| compound | space group | system | expt. | theory | ΔH_f [eV/atom] |
|---|---|---|---|---|---|
| CrNaTe₂ | Fd3̄m, #227 | - | - | r2SCAN | -0.73 |
| CrGaS₂ | R3m, #160 | - | - | r2SCAN+rVV10 | -0.68 |
| C₄Gd | C2/m, #12 | - | - | r2SCAN | -0.15 |
| TiNiSi | F-43m | - | - | PBE | -0.77 |
| Cs9Bi2Mn2Cl7 | I4/mmm | - | - | r2SCAN+rVV10 | -1.72 |
| ScSe | P63/mmc | - | - | r2SCAN | -1.81 |
| AuIn₂ | R3̄m, #166 | - | AuIn2 (Fm-3m): formation enthalpy -18 kcal/mol (298.15 K) | r2SCAN | -0.21 |
| FeO₃V | P6₃/mmc, #194 | - | - | r2SCAN+rVV10 | -2.10 |
| La2B3C5 | Amm2 | - | - | PBE | -0.27 |
| As₂CdSi₂ | I4₁/amd, #141 | - | - | r2SCAN | -0.08 |
| AgBaLaSe₃ | Cmcm, #63 | - | - | r2SCAN | -1.87 |
| CuP₂ (copper diphosphide) | P2₁/c, #14 | - | formation enthalpy -29 kcal/mol (298 K) | HSE06 | -0.19 |
| CrMoF6 | R-3 | - | - | r2SCAN+U | -2.92 |
| AgTe₂Tm | R3m, #160 | - | - | r2SCAN+rVV10 | -1.02 |
| SmN (samarium nitride) | P6₃mc, #186 | - | SmN (rock salt, Fm-3m): formation enthalpy -330 kJ/mol | PBE | -1.39 |
| Cr₂LiO₄ | P4₁22, #91 | - | - | r2SCAN+U | -2.19 |
| Nowotny–Juza lithium zinc arsenide | - | - | - | r2SCAN | -0.62 |
| Ag₄O₄S | F4̄3m, #216 | - | - | r2SCAN+D4 | -0.64 |
| Li3B13N14 | P21 | - | - | r2SCANh | -1.28 |
| Ca₄Cl₆O | P6₃mc, #186 | - | - | r2SCAN | -2.85 |
| NaBC₄N₄ (sodium tetracyanoborate) | Fd3̄m, #227 | - | - | r2SCAN | 0.01 |
| MgN₂Zn₂ | P3̄m1, #164 | - | - | r2SCAN | -0.32 |
| CuO₂Ra | Cmcm, #63 | - | - | r2SCAN | -1.75 |
| Ge₂Ni₃SnZr₃ | I4̄m2, #119 | ISPIN = 1 | - | r2SCAN | -0.80 |